* Sc2W3O12 (Pbcn), (011) surface: r²SCAN (remark: perhaps lowered by a distortion) surface energy 0.55 J/m2